Computed values

ωB97M-V/C-PCM//B3LYP-D4 predicts that the aqueous cleavage of the Si-H bond of SiH(SiH3)2-H (a cluster model of silicon) by H2F3⁻ (3 further explicit waters, etchant at 1 mol/L, associative path) (remark: this method missed its lab check) has a Gibbs energy of the reactant complex relative to the separated reactants (25 °C) of 35.1 kJ/mol, a Gibbs energy of the first transition state relative to the separated reactants (Si-F forms and 2 H transfers, 25 °C) of 79.7 kJ/mol, a Gibbs energy of the intermediate relative to the separated reactants (adduct, 25 °C) of 74.7 kJ/mol, a Gibbs energy of the second transition state relative to the separated reactants (Si-H breaks and 2 H transfers, 25 °C) of 90.2 kJ/mol and a Gibbs energy of the product complex relative to the separated reactants (25 °C) of -33.0 kJ/mol.
hybrid DFT (HSE06) predicts that a Hᵢ-Hᵢ pair in magnesia (charge +1, spin 1/2, about D2h symmetry, nucleus: O with 1 H at 1.11 Å and 4 Mg at 2.02 to 2.14 Å, with the most spin, mean of 2 alike) (remark: this charge is never the stable one) has a net p spin on the atom (in its PAW sphere) of 0.187 electrons.
hybrid DFT (HSE06) predicts that Mn on Zr's site in ZrO2 (Pca21) (remark: this charge state isn't settled) has a distance from the Mn atom to its nearest neighbour, O (charge -1) of 1.92 Å, a displacement of the Mn atom from the lattice site (charge -1) of 0.25 Å, a distance from the Mn atom to its nearest neighbour, O (charge -2) of 2.09 Å and a displacement of the Mn atom from the lattice site (charge -2) of 0.11 Å.
PBEsol on rescaled r2SCAN geometries gives an unsupported (010) film with a thickness of 0.17 nm, made of nickel monosilicide (Pnma) (1 atom thick, at 300 K, current in the [100] direction) (remark: not checked against measurements; as cut, the layer is separate chains rather than a bonded sheet; partly reconstructed from the ideal cut) a ballistic conductance per width of 2.15 G₀/nm, a ballistic conductance per cross-sectional area of 0.999 ×10¹⁵ S/m², a ratio to the bulk's ballistic conductance per area of 1.53 and a ratio to the bulk's conductivity (at the same constant relaxation time) of 0.880.
optB88-vdW//rev-vdW-DF2 gives the reaction Rh(cod)(Cp)* + O* → Rh(cyclo[CH2CH2CHCHCH2CHCHCH])(Cp)* + OH* on Rh(111) (cod: 1,5-cyclooctadiene) (remark: this method puts whole depositions too far uphill; a bond is so stretched that an adsorbate may be little more than its pieces) a reaction energy (each species adsorbed separately) of -1.21 eV.
DFT (r2SCAN) gives cleavage on the (101) plane of MgF2 (P42/mnm) (rutile-type structure, cut between atomic planes 1.00 Å apart, with F outermost on both sides) a rigid separation energy (at a rigid opening of 0.15 Å) of 0.106 J/m², a rigid separation energy (at a rigid opening of 0.3 Å) of 0.335 J/m², a rigid separation energy (at a rigid opening of 0.41 Å) of 0.529 J/m², a rigid separation energy (at a rigid opening of 0.45 Å) of 0.600 J/m², a rigid separation energy (at a rigid opening of 0.6 Å) of 0.858 J/m² and a rigid separation energy (at a rigid opening of 0.8 Å) of 1.161 J/m².
r2SCAN+rVV10 predicts that the reaction Hf(NEtMe)4 → Hf(NEtMe)3* + NEtMe* (Hf(NEtMe)4 = tetrakis(ethylmethylamido)hafnium) at a full inhibitor layer of ethanol (bound by EtOH → C2H5O* + ½ H2; 5.7 per nm²) on clean Ru(0001) (supercell area of 1.57 nm²) (remark: an unconfirmed saddle; the inhibitors move aside, over an unknown barrier) has a Bader charge of the reacting Ru atom at the transition state of 0.06 e, a Bader charge of the reacting Hf atom at the transition state of 2.51 e and a Bader charge of the reacting N atom at the transition state of -1.13 e.
r2SCAN+rVV10 predicts that the removal of one surface atom as HfCl4(g) on initially bare amorphous HfO₂ surface after substitution of 2 Cl for each of 5.0 O atoms per nm² (cell area 1.20 nm²) (remark: not checked against measurements; a rebuilt layer, which a real surface needn't reach; an upper bound; one patch of a glass that a learned potential made) has a removal energy (at the easiest site found, with any ligands taken from the surface) of 1.90 eV.
RPBE on r2SCAN+rVV10 geometries gives one W atom on a perfect GaSe monolayer without a substrate (remark: not checked against measurements; the top is a crossing of two electronic states) a barrier to pass through the sheet from its deepest site of 3.48 eV.
hybrid DFT (HSE06) gives Cu_Si in α-quartz silicon dioxide (P3₂21) (charge 0, spin 3/2, about C2 symmetry, nucleus: O with 2 Si at 1.61 Å, 4.25 Å from the atom with the most spin, mean of 2 alike) a net p spin on the atom (in its PAW sphere) of 0.014 electrons.
HSE06 (partly with r2SCAN force constants) + T-matrix and Boltzmann transport predicts that Ba_Ga in gallium(III) arsenide (q = -1, Ba relaxed off-site, no electron–phonon scattering, defect density 1e20 cm⁻³) (remark: the same calculation in r2SCAN missed its lab check on dopants that give free carriers; the defect's scattering is probably a little low; from a small supercell, whose images affect the defect strongly; rough, as an atom is too loosely held to be harmonic) has a lattice thermal conductivity at 300 K (free paths limited by boundaries to 20 nm) of 4.94 W/(m K), a lattice thermal conductivity at 300 K (free paths limited by boundaries to 100 nm) of 8.41 W/(m K) and a lattice thermal conductivity at 300 K (free paths limited by boundaries to 1000 nm) of 11.4 W/(m K).
a collision-limit estimate on PBE0-D3(BJ) predicts that the gas-phase reaction Al(CF3)Cl2 → Al(CF3)Cl + Cl (remark: not checked against measurements) has a log10 of an upper bound on the high-pressure rate constant in s⁻¹ (200 °C) of -35.3, a log10 of an upper bound on the high-pressure rate constant in s⁻¹ (300 °C) of -26.2 and a log10 of an upper bound on the high-pressure rate constant in s⁻¹ (400 °C) of -19.8.
RPBE predicts that an As_2O≡Ga• centre near the interface of Al₂O₃ on cation-terminated In₀.₅Ga₀.₅As(001) (0.5 Å into the In0.5Ga0.5As from interface 1, the upper cation-terminated (001) face of In0.5Ga0.5As against Al2O3, total charge 0, reaction: Ga• + H2O → Ga-OH + H) (remark: one path at one site in one model; the released atom ends up bonded, not free; not checked against measurements) has an energy of the transition state relative to the neutral dangling bond alone and H2O in the gas of 1.14 eV.
RPBE//r2SCAN+rVV10 predicts that the reaction SiH4(g) + Cl* → SiH3* + HCl(g) (exchange with a surface group; the two bonds swap partners) at a surface Ge atom on Cl-covered Ge(111) (1.25 nm² cell) (remark: not checked against measurements) has an adsorption energy before reaction (negative if bound) of 0.07 eV, a reaction energy (from the separated reactants to the separated products) of 0.29 eV, a reaction energy (from the separated reactants to the adsorbed products, before desorption) of 0.32 eV and a desorption energy of the gaseous product of -0.03 eV.
PBEsol on HSE06 geometries gives Sn on Ga's site next to interstitial O in InGaZnO4 (P2/m) (Ga and Zn ordered in rows, charge 0, spin 1/2, about C1 symmetry, nucleus: In with 7 O at 2.17 to 2.38 Å, 2.38 Å from the atom with the most spin) (remark: this charge is never the stable one; the isotropic part lacks core polarization) an isotropic ¹¹⁵In hyperfine coupling a of -60.6 MHz and an axial ¹¹⁵In hyperfine coupling b (A∥ = a + 2b) of -1.28 MHz.
hybrid DFT (HSE06) gives O-site F in amorphous In-Ga mixed oxide ([In]:[Ga] = 1:5) (at E_F = E_CBM, against ½F₂ and ½O₂) (remark: a learned potential made the glass; not checked against measurements; some of its traps are shallow in r2SCAN, and may ionise in a larger cell) a standard deviation over sites of the formation energy (charge -1) of 0.38 eV.
PBEsol on r2SCAN+rVV10 geometries gives F_O at the 180° domain wall parallel to (100) in the tetragonal phase of PbTiO₃ (a and b constrained to SrTiO₃ substrate values, total defect charge q = +1, defect at x, y, z = (0, 0.5, 0.5) in the non-polar parent phase cell, one per 65 Å² of wall area, no bowing or kinks during wall motion) (remark: not checked against measurements) a barrier for the same area of wall without the defect of 0.317 eV.
rev-vdW-DF2 gives solid Cu(thd)2 (molecular crystal, space group P21/c, 2 formula units per primitive cell) (remark: this method missed its lab check on differences between like compounds; melting and decomposition are ignored; this method overstates metal-organics' vapor pressures, on average over tenfold; a very soft mode may overstate the entropy and pressure; this functional's sublimation energies depend on the pseudopotentials) a log10 of the vapor pressure in Pa (25 °C) of -6.1, a log10 of the vapor pressure in Pa (125 °C) of 0.3, a log10 of the vapor pressure in Pa (175 °C) of 2.4, a log10 of the vapor pressure in Pa (225 °C) of 4.0 and a sublimation temperature at a vapor pressure of 1 Torr of 442 K.
ωB97M-V/SMD//B3LYP-D4 predicts that the Ta(O)(OH)₂(OTa(O)(OH)₂) → Ta(O)(OH)₂(OC(O)(CH₃)) step in water (CH₃COOH consumed, Ta(O)(OH)₃ produced) (1 M undissociated species in pure water, implicit solvent only) (remark: checked against only a few measurements) has a Gibbs energy of reaction at 25 °C of 27.1 kJ/mol and an electronic energy of reaction of 34.3 kJ/mol.
DFT (LDA) gives ML CuInP₂S₆ (CuInP₂S₆ prototype) (under +1% biaxial strain, homogeneous polarization switching with fixed lattice constants) (remark: not checked against measurements) a switching barrier of 236.43 meV per 10-atom cell.
PBEsol + dilute-defect thermodynamics gives Siᵢ in rhodium monosilicide (P2₁3) (two Si atoms sharing one Si site (split interstitial), lowest in energy of those found) (remark: not checked against measurements) an effective (Arrhenius) formation energy at 300 °C (stoichiometric crystal) of 5.73 eV, an effective (Arrhenius) formation energy at 300 °C (0.2 at.% excess Rh) of 6.72 eV and an effective (Arrhenius) formation energy at 300 °C (0.2 at.% excess Si) of 4.41 eV.
DFT (r2SCAN) gives an O atom (bonded to 3 In; to 4 In without the defect; 1.87 Å from the defect) at an O vacancy (charge +2; the missing O was bonded to 2 In and 1 Ga; nearest metals In at 2.1 Å, In at 2.2 Å, Ga at 2.2 Å, In at 3.2 Å and In at 3.9 Å) in amorphous indium gallium zinc oxide with an atomic ratio of In:Ga:Zn = 4:1:1 (remark: such values missed their lab check; a learned potential made the glass) a quadrupole coupling C_Q of ¹⁷O of 6.30 MHz and a field-gradient asymmetry η of 0.41.
When Si (Fd-3m) is measured, the defect level above the valence band is 0.17 eV (single crystal, for Ni, donor, substitutional, DLTS). DFT (r2SCAN) gives Ni_Si in elemental silicon (overall spin moment 1 μB when the defect charge is +1, 0 μB when it is 0) (remark: the spin is unsure; this method missed its lab check) a transition level above valence band (+1/0) of 0.08 eV and a transition level below conduction band (+1/0) of 0.69 eV.
r2SCAN+rVV10 gives the reaction OH* + tBuCOOH → O2CtBu* + H2O (tBuCOOH = pivalic acid) on a-Al₂O₃ (7.2 OH/nm²) (supercell area of 1.11 nm²) (remark: this method missed its lab check on barriers; includes a surface proton's move; one patch of a glass that a learned potential made; the slab has a lower form) an activation barrier (from the adsorbed state) of 0.35 eV.
DFT (r2SCAN) gives an O atom (bonded to 2 In and 1 Ga; 3.33 Å from the defect) at an O vacancy (charge 0; the missing O was bonded to 2 In and 2 Ga; nearest metals Ga at 1.5 Å, Ga at 1.9 Å, In at 2.4 Å, In at 2.5 Å and Zn at 3.5 Å) in amorphous indium gallium zinc oxide with an atomic ratio of In:Ga:Zn = 4:2:3 (remark: not checked against measurements; a learned potential made the glass; it may ionize in a larger cell; with the core hole its sign may differ) an initial-state O 1s binding-energy shift (relative to its element's mean in the defect-free film) of -0.29 eV and an initial-state O 1s binding-energy shift (relative to the same atom without the defect) of 0.15 eV.
DD-RSH-CAM predicts that Fᵢ in rhombohedral barium titanium oxide (R3m) (remark: a lower state may be missing; the guest may have taken a host atom's site; a further charge may be stable; this method missed its lab check) has a highest stable charge of 2 e.
PBEsol on r2SCAN geometries gives vacancy-mediated migration of Ti in tantalum disilicide (P6₂22) (Ta-site substitutional–vacancy pair, vacancy also on the Ta site) (remark: not checked against measurements; an upper bound; activation energies built on it missed their lab check) a migration barrier (along [001]) of 5.56 eV, a upper bound on the migration barrier (in all three dimensions) of 5.60 eV and a top of the highest hop in which the guest moves (above the lowest guest-vacancy pair) of 4.57 eV.
r2SCAN on r2SCAN+rVV10 geometries gives one HCl molecule in porous methylated silica glass (SiCOH) containing two CH3 groups per three Si (modeled by Si₂₇C₁₈O₄₅H₅₄) (single-cell bottleneck, center-to-nearest-atom distance 3.18 Å in the pristine glass, closest gas–glass approach 2.12 Å between H and H) (remark: not checked against measurements; the glass is a bond-switching model; the top is approximate, as no saddle converged) a barrier to permeation (highest point of the easiest path through the glass, relative to the free gas) of -0.09 eV and a barrier to diffusion (highest point of the easiest path through the glass, relative to the lowest site) of 0.17 eV.
optB88-vdW//r2SCAN+rVV10 gives the reaction O-H* + Ru(acac)2(CO)2 → O-Ru(acac)(CO)2* + Hacac (Ru(acac)2(CO)2 = bis(acetylacetonato)dicarbonylruthenium) on amorphous MoO₃, OH coverage 4.1 nm⁻² (native MoOx model) (supercell area of 1.46 nm²) (remark: not checked against measurements; one patch of a glass that a learned potential made) a reaction energy (from the separated reactants to the separated products) of -0.66 eV.
HISS gives a Si dangling bond (backed by three Si, a model of the Pb1 centre) near the interface of Si4O5N2 on Si(001) (1.0 Å into the Si from interface 2, total charge 0, reaction: Si-H + HF → Si-F + H2) (remark: one path at one site in one model; not checked against measurements) a forward barrier of 1.55 eV, a reverse barrier of 1.97 eV and a reaction energy (final less initial state) of -0.43 eV.
RPBE on rescaled r2SCAN geometries predicts that an unsupported (100) film with a thickness of 0.45 nm, made of ruthenium monoaluminide (Pm3̄m) (3-atomic-layer slab, Al termination on both surfaces, 300 K, current ∥ [010]) (remark: not checked against measurements) has a ballistic conductance per width (Fermi level shifted by -0.2 eV) of 2.76 G₀/nm, a ballistic conductance per width (Fermi level shifted by -0.1 eV) of 3.37 G₀/nm, a ballistic conductance per width (Fermi level shifted by +0.1 eV) of 3.98 G₀/nm and a ballistic conductance per width (Fermi level shifted by +0.2 eV) of 4.41 G₀/nm.
rev-vdW-DF2 gives the reaction Ti(N(CH3)2)2(HCl)(NH)* → Ti(N(CH3)2)2(NH)* + HCl* on N/Ti-terminated TiN(100) (remark: this method missed its lab check; only an estimate, as no saddle converged; a reactant or product has no intact minimum; further bonds break past the saddle) an activation barrier from the adsorbed reactant of 0.23 eV.